Sr$_{4}$Te$_{3}$ (R-3m), at 1 GPa | r2SCAN meta-GGA (remark: without LO-TO splitting) | top zone-centre optical mode: 156 cm⁻¹
CaAgCu$_{4}$ (F-43m) | r2SCAN meta-GGA | intrinsic resistivity at 300 K: 10.2 μΩ·cm
Rh$_{2}$ZnIn (P4/mmm), +2% biaxial strain in the (110) plane, other dimensions held | r2SCAN meta-GGA | mean NN distance: 2.671 Å | shortest In nearest-neighbour distance: 2.758 Å | longest In–X distance (X = first-shell neighbor): 3.139 Å
PbTi$_{2}$SnO$_{6}$ (Amm2), +2.4% biaxial strain in the (001) plane | HSE06 hybrid DFT | calculated energy gap: 2.30 eV
Ga$_{3}$BP$_{4}$ (R3m) | DFT (PBEsol) | CBM effective mass: 0.25 m₀
orthorhombic GeS, +1.6% uniaxial strain along [001], other dimensions held | rVV10 | lowest q = 0 optical phonon frequency ν$_{opt}$ (minus sign if imaginary): 41.03 cm⁻¹
Lu$_{3}$SeS$_{2}$ (P-3m1) | DFT (PBEsol) | lowest q = 0 optical phonon frequency ν$_{opt}$ (minus sign if imaginary): 83.42 cm⁻¹ | phonon-limited in-plane resistivity ρ$_{ab}$ at 300 K: 29.84 μΩ·cm | c-axis resistivity due to electron-phonon scattering at 300 K: 33.52 μΩ·cm | electron-phonon interaction constant lambda: 0.682 | electron mean free path at 300 K: 4.201 nm
K$_{2}$Na$_{2}$SeTe (P4mm) | DFT (PBEsol) | static k value: 9.4
LaMnSbO$_{6}$ (P312), -3% biaxial strain in the (10-10) plane | HSE06 hybrid DFT | c: 5.059 Å | mass density: 6.000 g/cm3 | mean NN distance: 1.948 Å | shortest La nearest-neighbour distance: 2.379 Å | longest La–X distance (X = first-shell neighbor): 2.445 Å | relative change in the (10-10) interplanar spacing: 2.582 %
BaSrMgP$_{2}$ (Cm) | DFT (PBEsol) | formation energy: -1.04 eV per atom
MgYAg2Si2 (P-3m1) | vdW-DF-C09 | DOS within ~0.2 eV of E$_{F}$: 0.329 states/eV per atom
CaCrMnP$_{2}$ (I-4m2), +3% biaxial strain in the (100) plane, other dimensions held | HSE06 hybrid DFT | magnetic moment per atom: 1.30 Bohr magnetons per atom